According to transition-state theory on ωB97M-V//r²SCAN+rVV10, the reaction C3H7Cl2OSi* + H* → C3H8Cl2OSi at a full inhibitor layer of trichloro(propyl)silane (bound by Si(nPr)Cl3 + H* → SiC3H7Cl2* + HCl; 2.7 per nm²) on OH-terminated amorphous Al2O3 (7.2 OH nm⁻²) (1.11 nm² supercell) (remark: r2SCAN+rVV10 missed its lab check on layers' densities and losses; one patch of a glass that a learned potential made; the slab has a lower form) has a Arrhenius activation energy of the forward reaction (250 °C) of 0.71 eV, a log10 of the rate constant of the forward reaction in s⁻¹ (250 °C) of 5.6, a log10 of the reverse rate constant in s⁻¹ (250 °C) of 12.4, a Arrhenius activation energy of desorption of the gaseous product (250 °C) of 1.04 eV and a log10 of the rate constant of desorption of the gaseous product in s⁻¹ (250 °C) of 8.4.